With TM, we obtain for Hf4TaN4 [I4/m, tetragonal] a cell volume per atom of 12.4 Å³ per atom.
With LDA, we obtain for Ba3As2S8 [P-3m1, trigonal] (remark: doubtful: it includes the strain energy of another functional's geometry) a ΔHf of -1.18 eV/atom.
With PBEsol, we obtain for MgCuZn4O6 [P3, trigonal] a density of states N(E) averaged over approximately EF ± 0.4 eV of 0.395 states/eV per atom, a near-EF spin polarization of -66.69 % and a maximum site-projected spin moment of 0.576 μ_B.
With r²SCAN, we obtain for Mo4CuPt2Ni [Amm2, orthorhombic] a crystal density of 12.97 g cm⁻³, an average nearest-neighbour interatomic distance of 2.654 Å, a cell length a of 4.425 Å, a unit cell dimension b of 5.467 Å, a c lattice constant of 9.488 Å and an average of the 12 shortest interatomic distances from the Cu site of 2.717 Å.
Calculations on Nb6NiPt [Pm-3, cubic] with SevenNet-l3i5 (machine-learned potential) yield a bulk modulus K of 197 GPa.
Calculations on Mn2PbAl [P4/mmm, tetragonal] with HSE06 yield a calculated band gap Eg of 0.00 eV.
Calculations on TaTi2Mo13 [P4/mmm, tetragonal] with HSE06 (remark: doubtful) yield a density of states N(E) averaged over approximately EF ± 0.4 eV of 0.457 states/eV per atom.
Calculations on SrCaAu2F8 [I422] with r²SCAN (remark: doubtful: a missing or small moment may come from starting with too little spin, or none) yield a density of states N(E) averaged over approximately EF ± 0.4 eV of 0.439 states/eV per atom.